DFT results

crystal	system	theory	remark	result
free-standing (101) slab of tetragonal (P42/nmc) ZrO2 with 8 cation layers	top and bottom surfaces each with 4 H2O added per 45 Å², Miller indices of the 3.6 × 3.6 × 5.2 Å cell	r²SCAN+rVV10	not checked against measurements	mean Bader charge of the cations in cation layer 1, counted inward from the surface and averaged over the two faces 2.69 e; mean Bader charge of the cations in cation layer 2, counted inward from the surface and averaged over the two faces 2.69 e; mean Bader charge of the cations in cation layer 3, counted inward from the surface and averaged over the two faces 2.69 e; mean Bader charge of the cations in cation layer 4, counted inward from the surface and averaged over the two faces 2.69 e
freestanding HfO2 membrane with (001) faces and 5 cation layers, derived from the polar oIII polymorph (Pca2_1)	without surface passivation, polar axis along [001], surfaces designated by the film's polarization as cut	r²SCAN+rVV10	not checked against measurements; the film left that phase as it relaxed, and what it became depends on the search	mean cation Bader charge Q_B in cation layer 1 from the positively polarised surface 2.59 e; mean cation Bader charge Q_B in cation layer 2 from the positively polarised surface 2.65 e; mean cation Bader charge Q_B in cation layer 3 from the positively polarised surface 2.65 e; mean cation Bader charge Q_B in cation layer 4 from the positively polarised surface 2.63 e; mean cation Bader charge Q_B in cation layer 5 from the positively polarised surface 2.58 e
freestanding Hf0.5Zr0.5O2 membrane with (101) faces and 8 cation layers, derived from the polar oIII polymorph (Pca2_1)	polar axis c, Hf and Zr in alternate planes, at -1.5% biaxial strain, bare, faces named by its polarization as cut	r²SCAN+rVV10	not checked against measurements; the film left that phase as it relaxed, and what it became depends on the search	mean cation Bader charge Q_B in cation layer 1 from the positively polarised surface 2.59 e; mean cation Bader charge Q_B in cation layer 2 from the positively polarised surface 2.64 e; mean cation Bader charge Q_B in cation layer 3 from the positively polarised surface 2.67 e; mean cation Bader charge Q_B in cation layer 4 from the positively polarised surface 2.67 e; mean cation Bader charge Q_B in cation layer 5 from the positively polarised surface 2.67 e; mean cation Bader charge Q_B in cation layer 6 from the positively polarised surface 2.67 e